Within HSE06 with independent particles, at long wavelengths, GdO(NO3) (gadolinium oxynitrate) in Aem2 is found to have a long-wave birefringence by independent particles on HSE06's bands of 0.094 and a long-wave refractive index by independent particles on HSE06's bands of 1.70.